When the vapor-phase conversion of RuCl₄ and Si₂H₆ into RuHCl₃ and SiH₃SiH₂Cl by exchange of ligands is calculated with ωB97X-D3(BJ) (remark: a ground state's spin is unsure), the length of the new ruthenium–hydrogen bond in the first reaction product is 1.52 Å, the Mayer bond order of the new Ru-H bond in the first product is 0.95 and the Hirshfeld stockholder charge on the first product's ruthenium atom is 0.44 e.